Calculated properties

LDA gives Ga2 Ir1 Pd1 Sr1 (P4/nmm) a density of states within about 0.2 eV of the Fermi energy of 0.505 states/eV per atom.
r2SCAN gives Au1 Co2 Zr2 (P4/mbm) a density of states within about 0.2 eV of the Fermi energy of 0.902 states/eV per atom.
HSE06 gives Ag4 Ca5 Pd1 (110) (P4/mmm) (7.6 Å film) a density of states within about 0.2 eV of the Fermi energy of 0.447 states/eV per atom.
PBEsol predicts that the (100) surface of Co4Ni5 (I4/mmm) (7.4 Å film) has a density of states within about 0.2 eV of the Fermi energy of 1.256 states/eV per atom, a spin polarisation of the electronic states near the Fermi level of -73.83 % and a max. atomic spin moment ms of 1.911 Bohr magnetons.
PBEsol predicts that a (0001) slab of Al (about 14 Å thick, with Ti for the outermost Al) has a density of states within about 0.2 eV of the Fermi energy of 0.951 states/eV per atom, a spin polarisation of the electronic states near the Fermi level of 8.14 % and a max. atomic spin moment ms of 0.531 Bohr magnetons.
r2SCAN predicts that the (10-10) surface of LaIrAl (P-62m) (18.3 Å film) has a density of states within about 0.2 eV of the Fermi energy of 0.670 states/eV per atom.
HSE06 predicts that Mg1 Rh2 Ta1 (110) (P4/mmm) (6.4 Å film) has a density of states within about 0.2 eV of the Fermi energy of 0.585 states/eV per atom.
r2SCAN gives Co2 Ni1 Pd2 (11-20) (R3m) (5.2 Å film) a density of states within about 0.2 eV of the Fermi energy of 0.806 states/eV per atom, a spin polarisation of the electronic states near the Fermi level of -66.15 % and a max. atomic spin moment ms of 2.094 Bohr magnetons.
PBEsol predicts that ordered Sr0.5Ca0.5Ag (110) (P4/mmm) (8.0 Å film) (remark: doubtful) has a density of states within about 0.2 eV of the Fermi energy of 0.805 states/eV per atom.
HSE06 predicts that Au2 Nb1 (11-20) (P6/mmm) (11.6 Å film) has a density of states within about 0.2 eV of the Fermi energy of 0.715 states/eV per atom.
TM predicts that Fe3 Sn1 (111) (Pm-3m) (4.3 Å film) has a density of states within about 0.2 eV of the Fermi energy of 1.174 states/eV per atom, a spin polarisation of the electronic states near the Fermi level of -57.45 % and a max. atomic spin moment ms of 2.547 Bohr magnetons.
SCAN+rVV10 gives Al4 Rh3 (0001) (R-3m) (6.7 Å film) a density of states within about 0.2 eV of the Fermi energy of 0.484 states/eV per atom.